Simulation summary

CuPtW in #129, +2% biaxial strain in the (110) plane
functional: r²SCAN-L
electronic DOS in a window of about ±0.2 eV centered on the Fermi energy: 0.486 states/eV per atom
strain energy: 7.227 meV atom⁻¹
⟨σ_∥⟩ (tension positive): 3.811 GPa

Cu₂VZrGe₄ in #99
functional: OFR2
electronic DOS in a window of about ±0.2 eV centered on the Fermi energy: 0.263 states/eV per atom

ZnCa₃O in #221
functional: LDA (VWN)
electronic DOS in a window of about ±0.2 eV centered on the Fermi energy: 0.695 states/eV per atom

SnGe in #166, at 0.5 GPa
functional: PBEsol
electronic DOS in a window of about ±0.2 eV centered on the Fermi energy: 0.179 states/eV per atom
average v_F: 5.168 10⁵ m/s

Au₄MnHf in #123
functional: HSE06
electronic DOS in a window of about ±0.2 eV centered on the Fermi energy: 0.260 states/eV per atom
DOS spin polarization near E_F: 16.70 %
G_Hill: 45.73 GPa
aggregate Young's modulus Y (VRH): 123.9 GPa
elastic tensor component C11: 164.2 GPa
elastic tensor component C12: 143.6 GPa

GaNiSc in #194
functional: r2SCAN
electronic DOS in a window of about ±0.2 eV centered on the Fermi energy: 0.466 states/eV per atom
Drude ħω_p (rms average over x, y and z): 4.974 eV
basal-plane Drude plasma energy ħω_p: 4.463 eV
c-axis Drude plasma frequency: 5.865 eV
ρ_0λ averaged over transport directions: 11.30 10⁻¹⁶ Ω m²
resistivity–mean free path product in the basal plane: 14.24 10⁻¹⁶ Ω m²

PtPdAgZn in Pmmm
functional: SCAN
electronic DOS in a window of about ±0.2 eV centered on the Fermi energy: 0.373 states/eV per atom
average v_F: 7.028 10⁵ m/s

MoGeO₂ in #12, -2% biaxial strain in the (010) plane
functional: MGGAC
electronic DOS in a window of about ±0.2 eV centered on the Fermi energy: 0.331 states/eV per atom
average v_F: 6.553 10⁵ m/s

Ir2Ni in Immm
functional: LDA (VWN)
electronic DOS in a window of about ±0.2 eV centered on the Fermi energy: 1.119 states/eV per atom
average v_F: 3.680 10⁵ m/s

InZrSc₂ in #123, +1% biaxial strain in the (001) plane
functional: PBEsol
electronic DOS in a window of about ±0.2 eV centered on the Fermi energy: 0.974 states/eV per atom
average v_F: 2.889 10⁵ m/s
strain energy: 0.571 meV atom⁻¹
⟨σ_∥⟩ (tension positive): 0.622 GPa

GaAg₃ in #221
functional: SCAN
electronic DOS in a window of about ±0.2 eV centered on the Fermi energy: 0.310 states/eV per atom
average v_F: 11.59 10⁵ m/s

MgSiN₂ in #166, on the lattice of MgCN2
functional: PBEsol
electronic DOS in a window of about ±0.2 eV centered on the Fermi energy: 0.078 states/eV per atom

Ba₂Sb in #139
functional: LAK
remark: doubtful
electronic DOS in a window of about ±0.2 eV centered on the Fermi energy: 0.420 states/eV per atom

fluorite-type CoSi₂
functional: LAK
electronic DOS in a window of about ±0.2 eV centered on the Fermi energy: 0.330 states/eV per atom
average v_F: 7.716 10⁵ m/s

Zn₃NiMg₂ in #166
functional: HSE06
electronic DOS in a window of about ±0.2 eV centered on the Fermi energy: 0.235 states/eV per atom

CuAl in #191, +1.2% uniaxial strain along [1-100]
functional: PBEsol
electronic DOS in a window of about ±0.2 eV centered on the Fermi energy: 0.307 states/eV per atom
strain energy: 0.744 meV atom⁻¹
stress along the uniaxial loading direction (positive for tension): 1.492 GPa

Sc₄PAs₃ in #65
functional: r2SCAN
electronic DOS in a window of about ±0.2 eV centered on the Fermi energy: 0.107 states/eV per atom

Al₂MoW₃C₂ in #156, on the lattice of Nb3MoAl2C2
functional: PBEsol
electronic DOS in a window of about ±0.2 eV centered on the Fermi energy: 0.655 states/eV per atom

Ti2AgB2 in Cmmm
functional: PBEsol
electronic DOS in a window of about ±0.2 eV centered on the Fermi energy: 0.475 states/eV per atom
G_Hill: 107.5 GPa
aggregate Young's modulus Y (VRH): 268.8 GPa
VRH Poisson's ratio: 0.250
isotropic aggregate V_P: 7.074 km s⁻¹
v_t (polycrystal): 4.085 km s⁻¹

Ni₂TaMg in #123
functional: LAK
electronic DOS in a window of about ±0.2 eV centered on the Fermi energy: 0.512 states/eV per atom
average v_F: 4.305 10⁵ m/s

Al₅Ni₄Ta in #123
functional: HSE06
electronic DOS in a window of about ±0.2 eV centered on the Fermi energy: 0.283 states/eV per atom

Zn₂TiSi in #123, -2% biaxial strain in the (001) plane
functional: rSCAN
electronic DOS in a window of about ±0.2 eV centered on the Fermi energy: 0.302 states/eV per atom
average v_F: 6.306 10⁵ m/s
strain energy: 10.72 meV atom⁻¹
⟨σ_∥⟩ (tension positive): -6.000 GPa

BaSbAs in #38
functional: vdW-DF
remark: doubtful
electronic DOS in a window of about ±0.2 eV centered on the Fermi energy: 0.312 states/eV per atom

Ru₃Zr₅ in #123, -1.5% uniaxial strain along [110]
functional: HSE06
electronic DOS in a window of about ±0.2 eV centered on the Fermi energy: 0.523 states/eV per atom
strain energy: 2.295 meV atom⁻¹
stress along the uniaxial loading direction (positive for tension): -2.746 GPa

Cd₂RuZr₃ in #123, on the lattice of Ti3RuCd2
functional: PBEsol+SOC
electronic DOS in a window of about ±0.2 eV centered on the Fermi energy: 0.855 states/eV per atom

NiV in #123
functional: r2SCAN
electronic DOS in a window of about ±0.2 eV centered on the Fermi energy: 0.866 states/eV per atom
average v_F: 3.828 10⁵ m/s

CoFe₃B₂ in #42
functional: HISS
electronic DOS in a window of about ±0.2 eV centered on the Fermi energy: 0.223 states/eV per atom
DOS spin polarization near E_F: 1.98 %
largest on-site spin moment: 3.215 μ_B

TaTiCN in P-6m2, on the lattice of TaWCN
functional: PBEsol+SOC
electronic DOS in a window of about ±0.2 eV centered on the Fermi energy: 0.770 states/eV per atom

Sc2HfCu2 in P-3m1, on the lattice of Sc2HfIr2
functional: SCAN
electronic DOS in a window of about ±0.2 eV centered on the Fermi energy: 0.950 states/eV per atom

AgBa₄As in #10
functional: optB88-vdW+U
electronic DOS in a window of about ±0.2 eV centered on the Fermi energy: 1.030 states/eV per atom

Ti2ZrS4Se2 in P3m1, -0.5% biaxial strain in the (0001) plane
functional: rVV10
electronic DOS in a window of about ±0.2 eV centered on the Fermi energy: 0.218 states/eV per atom
strain energy: 0.456 meV atom⁻¹
⟨σ_∥⟩ (tension positive): -0.689 GPa

GaCoFeV in #216, -0.8% biaxial strain in the (001) plane
functional: r2SCAN
electronic DOS in a window of about ±0.2 eV centered on the Fermi energy: 0.601 states/eV per atom
average v_F: 1.958 10⁵ m/s
DOS spin polarization near E_F: 65.78 %
largest on-site spin moment: 1.065 μ_B
strain energy: 0.738 meV atom⁻¹
⟨σ_∥⟩ (tension positive): -1.291 GPa